ZnGa2Te4 (I-42m, No. 121) by r2SCAN+rVV10 → principal EFG component V_zz at the Zn site -0.22 ×10²¹ V/m², (V_xx − V_yy)/V_zz at the Zn site 0.00, magnitude of e²qQ/h at the Zn site 0.640 MHz, frequency of the uppermost Zn NQR line 0.192 MHz, principal EFG component V_zz at the Ga site -0.182 ×10²¹ V/m², (V_xx − V_yy)/V_zz at the Ga site 0.00
K2MoO4 (C2/m, No. 12) by HSE → theoretical energy band gap 5.87 eV